DFT results

wurtzite AlN with 4.17% In and 4.17% Gd on the cation sublattice, stress-free, one quasi-random Al44In2Gd2N48 cell, single domain; GGA-PBEsol (remark: not checked against measurements); C11: 343 GPa; C12: 134 GPa; C13: 110 GPa; C33: 326 GPa; C44: 99 GPa
near-interface oxygen vacancy in a-Al₂O₃/a-InGaZn₄O₇, 6.7 Å into the amorphous InGaZn4O7 from interface 2, total charge +1, reaction: H in the O vacancy → the vacancy + H on a nearby anion; HSE (remark: one path at one site in one model; the products have a lower arrangement; not checked against measurements); reverse activation energy: 1.69 eV; reaction energy ΔE_r (E_FS − E_IS): -0.25 eV